Calculated properties

Q: What does r2SCAN+rVV10 give for C6H7BrO4 (space group P2_1)?
A: The ∂Eg/∂p is -32.1 meV/GPa, the calculated volume deformation potential of the band gap aV is 0.34 eV, the calculated volume deformation potential of the minimum direct band gap is -0.02 eV and the inverse volume compressibility is 10.5 GPa.

Task: estimate the r2SCAN+rVV10 result for C10H16O4S2 (space group P-1).
Answer: ∂Eg/∂p -85.6 meV/GPa, calculated volume deformation potential of the band gap aV 1.30 eV, calculated volume deformation potential of the minimum direct band gap 0.55 eV and inverse volume compressibility 15.2 GPa

Q: What does r2SCAN+rVV10 give for TaCu3Te3S (space group R3m)?
A: The ∂Eg/∂p is -36.7 meV/GPa, the calculated volume deformation potential of the band gap aV is 1.46 eV, the calculated volume deformation potential of the minimum direct band gap is 1.92 eV and the inverse volume compressibility is 39.9 GPa.

Task: estimate the r2SCAN result for LaY3B4O12 (space group R32).
Answer: ∂Eg/∂p 55.6 meV/GPa, calculated volume deformation potential of the band gap aV -7.37 eV, calculated volume deformation potential of the minimum direct band gap -7.37 eV and inverse volume compressibility 133 GPa

Q: What does r2SCAN give for Ir2InO6 (space group P2_1/m)?
A: The ∂Eg/∂p is -4.0 meV/GPa, the calculated volume deformation potential of the band gap aV is 0.76 eV, the calculated volume deformation potential of the minimum direct band gap is 0.76 eV, the volume scaling exponent of the magnetic moment is 0.84 and the inverse volume compressibility is 189 GPa.

Q: What does r2SCAN give for NbGd3O7 (space group Pnma)?
A: The ∂Eg/∂p is -4.6 meV/GPa, the calculated volume deformation potential of the band gap aV is 0.58 eV, the calculated volume deformation potential of the minimum direct band gap is 0.58 eV, the volume scaling exponent of the magnetic moment is 0.02 and the inverse volume compressibility is 128 GPa.

Q: What does r2SCAN give for TlScS2O8 (space group P-3m1)?
A: The ∂Eg/∂p is 18.0 meV/GPa, the calculated volume deformation potential of the band gap aV is -0.51 eV, the calculated volume deformation potential of the minimum direct band gap is -0.67 eV and the inverse volume compressibility is 28.3 GPa.

Task: estimate the r2SCAN result for α-Cu2P2O7.
Answer: ∂Eg/∂p -37.0 meV/GPa, calculated volume deformation potential of the band gap aV 2.54 eV, calculated volume deformation potential of the minimum direct band gap 2.90 eV, volume scaling exponent of the magnetic moment 0.03 and inverse volume compressibility 68.7 GPa

Task: estimate the r2SCAN result for Sm2O2Se (space group P-3m1) (remark: 4f levels left out).
Answer: ∂Eg/∂p 14.7 meV/GPa, calculated volume deformation potential of the band gap aV -1.67 eV, calculated volume deformation potential of the minimum direct band gap -3.23 eV and inverse volume compressibility 114 GPa

Q: What does r2SCAN+rVV10 give for MnRb2SiS4 (space group Fddd)?
A: The ∂Eg/∂p is -63.8 meV/GPa, the calculated volume deformation potential of the band gap aV is 1.19 eV, the volume scaling exponent of the magnetic moment is 0.00 and the inverse volume compressibility is 18.7 GPa.

Q: What does r2SCAN+rVV10 give for Cs2RbSb2Br9 (space group P-3m1)?
A: The ∂Eg/∂p is -134 meV/GPa, the calculated volume deformation potential of the band gap aV is 2.11 eV, the calculated volume deformation potential of the minimum direct band gap is 1.88 eV and the inverse volume compressibility is 15.8 GPa.

Q: What does r2SCAN+U give for FeMn7O10Cl3 (space group Fm-3m)?
A: The ∂Eg/∂p is 19.5 meV/GPa, the calculated volume deformation potential of the band gap aV is -2.64 eV, the calculated volume deformation potential of the minimum direct band gap is -2.72 eV, the volume scaling exponent of the magnetic moment is 0.23 and the inverse volume compressibility is 136 GPa.

Q: What does r2SCAN+rVV10 give for AgKSe (space group P4/nmm)?
A: The ∂Eg/∂p is 47.7 meV/GPa, the calculated volume deformation potential of the band gap aV is -1.62 eV, the calculated volume deformation potential of the minimum direct band gap is -1.62 eV and the inverse volume compressibility is 34.0 GPa.

Q: What does r2SCAN+rVV10 give for In3AgTe4 (space group P-4m2)?
A: The ∂Eg/∂p is -41.1 meV/GPa, the calculated volume deformation potential of the band gap aV is 1.33 eV, the calculated volume deformation potential of the minimum direct band gap is 0.72 eV and the inverse volume compressibility is 32.4 GPa.

Q: What does r2SCAN+rVV10 give for Ca2AsP (space group P3m1)?
A: The ∂Eg/∂p is -5.7 meV/GPa, the calculated volume deformation potential of the band gap aV is 0.30 eV, the calculated volume deformation potential of the minimum direct band gap is -1.93 eV and the inverse volume compressibility is 52.4 GPa.

Task: estimate the r2SCAN+rVV10 result for CsFe4HC13O13 (space group Cc).
Answer: ∂Eg/∂p 9.6 meV/GPa, calculated volume deformation potential of the band gap aV -0.11 eV, calculated volume deformation potential of the minimum direct band gap -0.06 eV and inverse volume compressibility 11.6 GPa